Formula  System  Functional  Remark  d_min(H–Al), adsorbate H to surface Al [Å]
atomic H adsorbed on Al-terminated θ-CuAl2(001) precovered with 4.1 C2H5 per nm²  1.46 nm² cell  rev-vdW-DF2  the surface itself rearranges  1.65